First-principles data

According to r2SCAN, TaRe2Si in No. 225 has a mass density of 16.40 g/cm³, an energy relative to competing phases of 161 meV per atom, an E_coh per atom of 7.19 eV/atom and a density of states at the Fermi level of 0.38 per eV per atom. At the r2SCAN level, Cs2CuAuI6 in No. 139 shows a mass density of 5.17 g/cm³, an energy relative to competing phases of -9 meV per atom and an E_coh per atom of 2.46 eV/atom. At the r2SCAN+U level, Mn(AsF6)F2 in No. 12 shows a mass density of 3.70 g/cm³. According to r2SCAN, MnCo2Te in No. 225 has a mass density of 8.94 g/cm³, an energy relative to competing phases of 366 meV per atom, an E_coh per atom of 3.67 eV/atom and a density of states at the Fermi level of 0.20 per eV per atom. According to r2SCAN+U, MnCrO3 in No. 146 has a mass density of 5.18 g/cm³. Experiment gives AlOCl (Pmmn) a density of 2.6 g/cm³ (powder, X-ray density, X-ray diffraction). According to PBE, AlOCl in No. 59 has a mass density of 2.52 g/cm³, an energy relative to competing phases of 7 meV per atom and an E_coh per atom of 5.02 eV/atom. At the r2SCAN+rVV10 level, Pd3BrCl5 in No. 2 shows a mass density of 4.66 g/cm³, an energy relative to competing phases of 17 meV per atom and an E_coh per atom of 3.02 eV/atom. According to r2SCAN, FeVS2 in No. 164 has a mass density of 4.53 g/cm³, an energy relative to competing phases of 66 meV per atom and an E_coh per atom of 4.68 eV/atom. At the PBE level, PdPtSi in No. 119 shows a mass density of 11.62 g/cm³, an E_coh per atom of 5.29 eV/atom and a density of states at the Fermi level of 0.33 per eV per atom. At the r2SCAN level, BaBOF3 in No. 40 shows a mass density of 4.73 g/cm³, an energy relative to competing phases of 35 meV per atom and an E_coh per atom of 5.82 eV/atom. At the r2SCAN level, Ba2ThHfO6 in No. 148 shows a mass density of 7.90 g/cm³ and an E_coh per atom of 6.96 eV/atom. According to r2SCAN+rVV10, Fe(OH)Cl in No. 7 has a mass density of 3.55 g/cm³, an energy relative to competing phases of 48 meV per atom and an E_coh per atom of 4.02 eV/atom.